| compound | symmetry | case | functional | result | experiment |
|---|---|---|---|---|---|
| ZnSc2InN | P4/mmm | - | PBEsol | density 5.800 g/cm³; mean distance to the nearest neighbour 2.337 Å; lattice constant a 4.365 Å; lattice constant c 4.269 Å; mean distance from the Zn site to its 2 nearest neighbours 2.134 Å | - |
| NaLiMgTe2 | I-4m2 | - | r2SCAN | density 3.529 g/cm³; mean distance to the nearest neighbour 2.978 Å; lattice constant a 4.450 Å; lattice constant c 14.70 Å; mean distance from the Na site to its 8 nearest neighbours 3.723 Å | - |
| Na2Ag2TiS4 | C222 | - | r2SCAN | density 3.377 g/cm³; mean distance to the nearest neighbour 2.507 Å; lattice constant a 5.814 Å; lattice constant b 12.59 Å; lattice constant c 5.880 Å; mean distance from the Na site to its 18 nearest neighbours 3.679 Å | - |
| NaCl-type InP | - | -1% equibiaxial strain in (110) | r2SCAN | density 5.907 g/cm³; mean distance to the nearest neighbour 2.720 Å; shortest distance from P to its first shell of neighbours 2.720 Å; longest distance from P to its first shell of neighbours 2.745 Å; strain normal to the (110) plane 0.783 % | unstrained InP (F-43m): density = 4.78 g/cm³ (single crystal, 298 K) |
| MgHg2ZnS4 | I-42m | - | HSE06 | density 5.469 g/cm³; mean distance to the nearest neighbour 2.423 Å; lattice constant a 5.740 Å; lattice constant c 11.41 Å; mean distance from the Mg site to its 4 nearest neighbours 2.462 Å | - |
| LaRu2RhB2 | Cmmm | - | r2SCAN | density 9.509 g/cm³; mean distance to the nearest neighbour 2.335 Å; lattice constant a 5.637 Å; lattice constant b 9.582 Å; lattice constant c 3.010 Å; mean distance from the La site to its 20 nearest neighbours 3.172 Å | - |
| RbO3Cl | P21/m | - | HSE06 | density 2.776 g/cm³; mean distance to the nearest neighbour 1.775 Å; lattice constant a 4.915 Å; lattice constant b 5.830 Å; lattice constant c 7.479 Å; β of the conventional cell 109.5 ° | RbO3Cl (hexagonal, R3m): density = 3.19 g/cm³ |
| ScAuZnAl | F-43m | - | r2SCAN | density 8.243 g/cm³; mean distance to the nearest neighbour 2.797 Å; lattice constant a 6.458 Å; mean distance from the Au site to its 8 nearest neighbours 2.797 Å | - |
| Bi3SbTe6 | Cm | - | r2SCAN+D3(BJ) | density 7.172 g/cm³; mean distance to the nearest neighbour 3.054 Å; lattice constant a 22.70 Å; lattice constant b 4.344 Å; lattice constant c 7.536 Å; β of the conventional cell 109.3 ° | - |
| ordered AlP0.8Sb0.2 | Cm | - | HSE06 | density 2.869 g/cm³; mean distance to the nearest neighbour 2.396 Å; lattice constant a 13.14 Å; lattice constant b 3.965 Å; lattice constant c 9.716 Å; β of the conventional cell 119.5 ° | - |
| Sc2CSe | P63/mmc | - | r2SCAN | density 4.587 g/cm³; mean distance to the nearest neighbour 2.457 Å; lattice constant a 3.508 Å; lattice constant c 12.29 Å; mean distance from the Sc site to its 3 nearest neighbours 2.358 Å | - |
| Hf2InC | R3m | - | r2SCAN | density 11.40 g/cm³; mean distance to the nearest neighbour 2.481 Å; lattice constant a 3.305 Å; lattice constant c 22.34 Å; mean distance from the C site to its 6 nearest neighbours 2.266 Å | Hf2InC (P63/mmc): density = 11.57 g/cm³ (theoretical density from lattice parameters) |